First-principles data

Calculations on the reaction Mo(C6H6)(C6H6·H)* + H2 → MoH(C6H6)(C6H6·H)* + H* (with that H on an atom that held the fragment, and then MoC12H14 leaves to the gas) on amorphous SiO2 with 4.1 OH per nm², carrying the product of O-H* + Mo(C6H6)2 → O-Mo(C6H6)(C6H6·H)* (1.45 nm² supercell, gas pressure 10 Pa) with transition-state theory on HSE06-D3(BJ)//r2SCAN+rVV10 (remark: not checked against measurements; a lower path may exist; one patch of a glass that a learned potential made; the precursor's own reaction is doubtful; the slab has a lower form; with estimated vibrations) yield an Arrhenius parameter E_a for the rate constant from the adsorbed state at 250 °C of 0.66 eV, a log10 of the rate constant from the adsorbed state in s⁻¹ at 250 °C of 5.4, a log10 of the rate constant of the reverse reaction in s⁻¹ at 250 °C of 5.6 and a decadic logarithm of the reaction probability per incident molecule at 250 °C of -8.0.